DFT results

Calculations on AlGaSe₃ [Cmc2₁] (+1% uniaxial strain parallel to [001]) with r2SCAN+D3(BJ) yield a mean electron effective mass of 0.20 m_e.